{"formula": "OH-terminated amorphous SiO2 (4.1 OH nm⁻²)", "case": "reaction [C11H19O2]* + Ru(tmm)(CO)3 → [C11H19O2]Ru(tmm)(CO)2* + CO (Ru(tmm)(CO)3 = tricarbonyl(trimethylenemethane)ruthenium) at a full inhibitor layer of 2,2,6,6-tetramethyl-3,5-heptanedione (enol) (bound by Hthd + OH* → C11H19O2* + H2O; 1.4 per nm²), 1.45 nm² of surface per supercell", "xc": "r2SCAN+rVV10", "remark": "an unconfirmed saddle; one patch of a glass that a learned potential made; the reference layer relaxed to a lower form; the slab has a lower form", "Bader partial charge on the reacting O atom in the transition-state structure [e]": -1.18, "Bader partial charge on the reacting Ru atom in the transition-state structure [e]": 0.93, "Bader partial charge on the reacting C atom in the transition-state structure [e]": 1.15}
{"formula": "OH-terminated amorphous Al2O3 (7.2 OH nm⁻²)", "case": "reaction O-H* + SiH2Cl2 → O-SiH2Cl* + HCl, 1.11 nm² of surface per supercell", "xc": "r2SCAN+rVV10", "remark": "one patch of a glass that a learned potential made; other bonds change too; the saddle covers only part of the step; the slab has a lower form", "Bader partial charge on the reacting O atom in the transition-state structure [e]": -1.55, "Bader partial charge on the reacting H atom in the transition-state structure [e]": 0.64, "Bader partial charge on the reacting Si atom in the transition-state structure [e]": 2.94, "Bader partial charge on the reacting Cl atom in the transition-state structure [e]": -0.77}